First-principles data

A-type yttrium oxide (space group No. 164) by r2SCAN meta-GGA -> calculated density 5.54 g/cc, cohesive energy 7.17 eV per atom; vs expt.: Y2O3 (cubic, Ia-3): density = 5 g/cm³, cohesive energy = 7.27 eV per atom (atomization enthalpy at 298 K, thermochemical cycle)
Sr$_{2}$RuSi (space group No. 160) by r2SCAN+rVV10 -> calculated density 4.11 g/cc, energy above the convex hull of competing phases 127 meV per atom, cohesive energy 4.19 eV per atom, N(E$_{F}$) 0.66 per eV per atom
GeSi2O6 (space group C2) by r2SCAN meta-GGA -> calculated density 3.21 g/cc, energy above the convex hull of competing phases 29 meV per atom, cohesive energy 5.95 eV per atom
Sc$_{10}$Zr$_{5}$Ru$_{10}$Ag$_{9}$Ga (space group No. 79) by DFT (PBEsol) -> calculated density 8.24 g/cc, energy above the convex hull of competing phases 19 meV per atom, N(E$_{F}$) 0.34 per eV per atom
K$_{4}$TlVMo$_{2}$O$_{12}$ (space group No. 147) by r2SCAN meta-GGA -> calculated density 3.66 g/cc, energy above the convex hull of competing phases 34 meV per atom, cohesive energy 4.90 eV per atom
NaPd4Si4 (space group I422) by r2SCAN meta-GGA -> calculated density 5.81 g/cc, cohesive energy 4.37 eV per atom, N(E$_{F}$) 0.34 per eV per atom
Ra$_{7}$Ba$_{25}$O$_{32}$ (space group No. 221) by r2SCAN meta-GGA -> calculated density 6.58 g/cc, energy above the convex hull of competing phases 7 meV per atom, cohesive energy 5.08 eV per atom
Na$_{4}$(BH$_{4}$)$_{3}$Br (space group No. 121) by r2SCAN+rVV10 -> calculated density 1.73 g/cc, energy above the convex hull of competing phases 0 meV per atom, cohesive energy 3.18 eV per atom
LaRhSi$_{3}$ (space group No. 107) by r2SCAN meta-GGA -> calculated density 6.01 g/cc, energy above the convex hull of competing phases -58 meV per atom, cohesive energy 5.54 eV per atom, N(E$_{F}$) 0.36 per eV per atom
BiInSn6Te8 (space group P4/mmm) by r2SCAN meta-GGA -> calculated density 6.56 g/cc, energy above the convex hull of competing phases 28 meV per atom, cohesive energy 2.91 eV per atom, N(E$_{F}$) 0.14 per eV per atom
Sr4HfV3O12 (space group Im-3m) by r2SCAN+U -> calculated density 6.03 g/cc, energy above the convex hull of competing phases 26 meV per atom
NiPd$_{3}$Cu$_{2}$In$_{2}$ (space group No. 12) by r2SCAN meta-GGA -> calculated density 10.35 g/cc, energy above the convex hull of competing phases 76 meV per atom, cohesive energy 3.98 eV per atom, N(E$_{F}$) 0.23 per eV per atom
HfZrO4 (space group P2/c) by r2SCAN meta-GGA -> calculated density 6.51 g/cc, energy above the convex hull of competing phases 42 meV per atom, cohesive energy 7.63 eV per atom
La$_{2}$Pd (space group No. 62) by r2SCAN meta-GGA -> calculated density 7.27 g/cc, energy above the convex hull of competing phases 24 meV per atom, cohesive energy 4.55 eV per atom, N(E$_{F}$) 1.04 per eV per atom
CoGaAl$_{2}$O$_{6}$ (space group No. 7) by r2SCAN meta-GGA -> calculated density 5.27 g/cc, energy above the convex hull of competing phases 24 meV per atom, cohesive energy 5.66 eV per atom
B2 PdCu (space group Pm-3m) by r2SCAN meta-GGA -> calculated density 10.67 g/cc, cohesive energy 4.12 eV per atom, N(E$_{F}$) 0.554 per eV per atom
Cs2AuN3 (space group P4/mbm) by r2SCAN+rVV10 -> calculated density 5.30 g/cc, cohesive energy 3.56 eV per atom
NiAg$_{2}$In$_{6}$ (space group No. 164) by r2SCAN meta-GGA -> calculated density 7.94 g/cc, energy above the convex hull of competing phases 8 meV per atom, cohesive energy 2.85 eV per atom, N(E$_{F}$) 0.36 per eV per atom
Ca$_{15}$ThSn$_{16}$O$_{48}$ (space group No. 146) by B3LYP -> calculated density 5.22 g/cc
Bi$_{5}$CuMo$_{4}$O$_{20}$ (space group No. 15) by r2SCAN meta-GGA -> calculated density 6.67 g/cc, energy above the convex hull of competing phases 51 meV per atom, cohesive energy 4.86 eV per atom
V14Mo14PoO76 (space group R3) by r2SCAN+rVV10 -> calculated density 3.93 g/cc, energy above the convex hull of competing phases 130 meV per atom, cohesive energy 5.70 eV per atom
InSn$_{3}$ (space group No. 122) by r2SCAN+rVV10 -> calculated density 7.14 g/cc, energy above the convex hull of competing phases 94 meV per atom, cohesive energy 3.13 eV per atom, N(E$_{F}$) 0.49 per eV per atom
BaSrGaTaO6 (space group F-43m) by r2SCAN meta-GGA -> calculated density 7.47 g/cc, energy above the convex hull of competing phases 8 meV per atom, cohesive energy 6.19 eV per atom
W7Sb16O48Te (space group P1) by r2SCANh -> calculated density 6.80 g/cc
GaZr$_{2}$CS$_{2}$ (space group No. 164) by r2SCAN meta-GGA -> calculated density 5.24 g/cc, energy above the convex hull of competing phases 135 meV per atom, cohesive energy 5.78 eV per atom, N(E$_{F}$) 0.21 per eV per atom
indium phosphate (space group No. 141) by r2SCAN meta-GGA -> calculated density 5.28 g/cc, cohesive energy 5.07 eV per atom; vs expt.: InPO4 (orthorhombic, Cmcm): density = 4.9 g/cm³ (298 K)
TmV$_{17}$B$_{36}$ (space group No. 47) by r2SCAN meta-GGA -> calculated density 5.50 g/cc, energy above the convex hull of competing phases 17 meV per atom, N(E$_{F}$) 0.39 per eV per atom
Ta$_{3}$Pt$_{2}$B$_{4}$ (space group No. 71) by r2SCAN meta-GGA -> calculated density 15.76 g/cc, energy above the convex hull of competing phases 16 meV per atom, cohesive energy 7.42 eV per atom, N(E$_{F}$) 0.33 per eV per atom
NiPdGe (space group No. 129) by r2SCAN meta-GGA -> calculated density 9.75 g/cc, energy above the convex hull of competing phases -45 meV per atom, cohesive energy 4.65 eV per atom, N(E$_{F}$) 0.15 per eV per atom; vs expt.: density = 9.74 g/cm³ (PbFCl type, X-ray density, X-ray diffraction)
Ta4Ni2Pt3 (space group Imm2) by r2SCAN meta-GGA -> calculated density 17.35 g/cc, energy above the convex hull of competing phases 70 meV per atom, cohesive energy 6.96 eV per atom, N(E$_{F}$) 0.62 per eV per atom
HgTiTeO$_{6}$ (space group No. 33) by r2SCAN meta-GGA -> calculated density 7.16 g/cc, energy above the convex hull of competing phases 0 meV per atom, cohesive energy 4.38 eV per atom
CaMg$_{3}$O$_{4}$ (space group No. 65) by r2SCAN meta-GGA -> calculated density 3.51 g/cc, energy above the convex hull of competing phases 97 meV per atom, cohesive energy 5.26 eV per atom